According to HSE06-D3(BJ)//r²SCAN+rVV10, the ligand transfer F* + Si(CH3)3(NMe2) → NMe2* + SiF(CH3)3, which hands NMe2 to a top Al atom (originally bonded to 5 F) on (01-12) surface of α-AlF3 at its pentacoordinate site (1.92 nm² surface cell) (remark: not checked against measurements) has an adsorption energy before reaction (negative if bound) of -1.34 eV, a reaction energy (from the separated reactants to the adsorbed products, before desorption) of -0.49 eV and a reaction energy (from the separated reactants to the separated products, in the surface's lowest form found) of 0.20 eV.
According to rev-vdW-DF2//r²SCAN+rVV10, the reaction SbCl3(g) → SbCl2* + Cl* (dissociative adsorption) at the two atoms of one dimer (bare Ge and bare Ge) on Ge(001)-(2×1) with all other surface sites capped by H (2.56 nm² surface cell) (remark: not checked against measurements) has an adsorption energy before reaction (negative if bound) of -0.50 eV and a reaction energy (from the separated reactants to the product) of -1.83 eV.